Computed values

Compound & Space group & System & Theory & CBM depth below vacuum [eV] \\
\hline
La4Ga6O15 & Ima2 & (100) surface, ending in half a plane of O over GaO2, from the bulk band edges & HSE06 & 1.88 \\